Calculated properties

crystal & space group & case & theory & remark & result \\
\hline
Ag2CaF8 & I422 & - & r2SCAN meta-GGA & - & 1D u_rms(Ag) at 298 K 0.105 Å; 1D u_rms(Ca) at 298 K 0.106 Å; 1D u_rms(F) at 298 K 0.142 Å \\
BaCr2P2 & I4/mmm & - & r2SCAN + spin-orbit coupling & - & chromium orbital moment m_orb for S ∥ c -0.016 μ_B; μ_orb of Cr (spins ∥ a) -0.016 μ_B \\
K2ZrB2O6 & R-3m & Nb incorporated on the Zr sublattice (NbZr), growth conditions giving the lowest defect formation energy & r2SCAN with HSE06 band edges & - & ΔEf(q = +1) with the Fermi energy at the VBM -2.83 eV; ΔEf(q = 0) with the Fermi energy at the VBM 0.55 eV; ΔEf(q = -1) with the Fermi energy at the VBM 5.28 eV \\
Rh6CrSc & P4/mmm & - & r2SCAN meta-GGA & - & Weiss temperature θW -41 K \\
CoMn2Sb & Imm2 & - & r2SCAN + spin-orbit coupling & - & magnetic anisotropy energy density 0.53 MJ/m³; magnetocrystalline anisotropy (MCA) 0.067 meV per magnetic atom \\
TaAs (001)/SrCO3 (101) stack & - & - & r2SCAN+rVV10 & this method failed a lab check: work of separation & interface separation energy 0.33 J/m^2 \\
Ir2Sr3Sb4 & C2/m & - & r2SCAN+rVV10 & - & electric field gradient (EFG) Vzz at iridium nuclei -5.17 ×10²¹ V/m²; electric field gradient asymmetry η at the iridium nucleus 0.84; abs(CQ) for Ir 102 MHz; highest pure quadrupole resonance frequency of iridium 56.6 MHz \\
V2RuBaO8 & C2/m & - & r2SCAN meta-GGA & - & formation energy from the elements -2.40 eV per atom \\
Bi12TiO20 & I23 & Ti vacancy & HSE06 hybrid DFT & further charges may be stable & double donor level (+2/+1) above Ev 0.36 eV; double donor level (+2/+1) below Ec 3.17 eV \\
AuAsO2 & C2 & - & r2SCAN+rVV10 & - & 1D u_rms(Au) at 298 K 0.117 Å; 1D u_rms(As) at 298 K 0.109 Å; 1D u_rms(O) at 298 K 0.141 Å \\
BaCO3 & R3m & at 300 K & r2SCAN meta-GGA & - & four-phonon scattering as a percentage of all scattering of heat-carrying phonons 11; wave-like tunneling share of κL in percent 3 \\
NiSi64 & P-43m & holes & r2SCAN + spin-orbit coupling & The undoped crystal's own electrons and holes change the coefficient by 10 μV/K or more up to 10¹⁸ per cm³ at 600 K and up to 10¹⁹ at 900 K, and the second set's often at heavier doping and lower temperature too. Those values, of which some even have their sign reversed, hang on the gap, and on giving electrons and holes the same relaxation time & Seebeck coefficient S at T = 300 K and doping concentration 1e+21 cm⁻³ 6 μV/K \\
Mn2NiO6 & P-31m & - & r2SCAN+U & - & C44 58.6 GPa; C15 -2.3 GPa \\
GeV2O4F2 & Pnma & - & r2SCAN + spin-orbit coupling & - & magnetic anisotropy energy density 0.12 MJ/m³; magnetocrystalline anisotropy (MCA) 0.038 meV per magnetic atom \\
SrCu2GeS4 & C2 & - & r2SCAN meta-GGA & - & 1D u_rms(Sr) at 0 K 0.048 Å; 1D u_rms(Cu) at 0 K 0.059 Å; 1D u_rms(Ge) at 0 K 0.042 Å; 1D u_rms(S) at 0 K 0.054 Å \\
Nd2LiHO3 & Immm & T/K = 300 & r2SCAN meta-GGA & - & mode-heat-capacity-weighted average anharmonic linewidth as a percentage of frequency 6.2 \\
Ge3As2Te6 & R3m & holes & HSE06 + spin-orbit coupling & - & max. power factor/τ (T = 300 K) 5.6 ×10¹⁰ W/(m K² s); max. power factor/τ (T = 600 K) 7.4 ×10¹⁰ W/(m K² s); max. power factor/τ (T = 900 K) 9.8 ×10¹⁰ W/(m K² s) \\
Pt in contact with InAlAs2 (110) & - & - & r2SCAN with HSE06 band edges & this method failed a lab check: a barrier's change between two contacts on one III–V crystal; this method failed a lab check: a barrier's change between two nitrides or other such compounds on Si or Ge & electron injection barrier 0.54 eV \\
BaHfP2O8 & C2/m & O self-interstitial (O_i) & r2SCAN with HSE06 band edges & further charges may be stable & double donor level (+2/+1) above Ev 0.16 eV \\
PtPd14V & P4/mmm & - & r2SCAN + spin-orbit coupling & - & magnetic anisotropy energy density 0.74 MJ/m³; magnetocrystalline anisotropy (MCA) 1.1 meV per magnetic atom \\
La2Ni9In & Cmmm & - & r2SCAN + spin-orbit coupling & - & magnetic anisotropy energy density 0.091 MJ/m³; magnetocrystalline anisotropy (MCA) 0.034 meV per magnetic atom \\
SrLaGa3O7 & Cmm2 & holes & HSE06 + spin-orbit coupling & - & max. power factor/τ (T = 900 K) 14 ×10¹⁰ W/(m K² s) \\
Cu2RhFe & I-4m2 & - & r2SCAN + spin-orbit coupling & - & iron orbital moment m_orb for S ∥ c 0.061 μ_B; rhodium orbital moment m_orb for S ∥ c 0.039 μ_B; μ_orb of Fe (spins ∥ a) 0.062 μ_B; μ_orb of Rh (spins ∥ a) 0.043 μ_B \\
PdHgRbBr5 & C2/c & - & r2SCAN+rVV10 & - & abs(CQ) for Hg 216 MHz; highest pure quadrupole resonance frequency of mercury 117 MHz \\
RuSrSbO6 & P312 & - & r2SCAN + spin-orbit coupling & - & ruthenium orbital moment m_orb for the [−0.03 0 1] spin direction -0.017 μ_B; oxygen orbital moment m_orb for the [−0.03 0 1] spin direction 0.004 μ_B; ruthenium orbital moment m_orb for the [1 0 0.03] spin direction -0.011 μ_B; oxygen orbital moment m_orb for the [1 0 0.03] spin direction 0.003 μ_B \\
MnCO5 & P1 & - & r2SCAN+U+rVV10 & - & C45 2.0 GPa; C46 -3.4 GPa; C56 -0.9 GPa \\
Rh (111) deposited on rutile-type TiO2 (110) & - & - & r2SCAN+rVV10 & this method failed a lab check: a work of adhesion's change between two substrates & work of interfacial separation per unit area 1.02 J/m^2; work of adhesion (limited to the metal's work of cohesion) 1.02 J/m^2; wetting angle θ 128 deg \\
Mo (110) deposited on LaScO3 (010) & - & - & r2SCAN+rVV10 & - & interlayer distance at the interface 1.63 Å \\
Cr8FeMn3O16 & Cm & - & r2SCAN meta-GGA & - & Weiss temperature θW -257 K \\
KCuThS3 & Cmcm & holes & HSE06 + spin-orbit coupling & - & max. power factor/τ (T = 300 K) 14 ×10¹⁰ W/(m K² s); max. power factor/τ (T = 600 K) 30 ×10¹⁰ W/(m K² s); max. power factor/τ (T = 900 K) 36 ×10¹⁰ W/(m K² s) \\
ordered Ga0.125Al0.875N & Cm & - & r2SCAN meta-GGA & - & refractive index n for polarisation along θ = 0° from z, φ = 0° from x 2.076 \\
Au2IrLa5N & Cmc2_1 & 193Ir Mössbauer spectrum & r2SCAN meta-GGA & - & Ir quadrupole splitting -1.08 mm/s; electric field gradient (EFG) Vzz at iridium nuclei -6.92 ×10²¹ V/m²; electric field gradient asymmetry η at the iridium nucleus 0.26 \\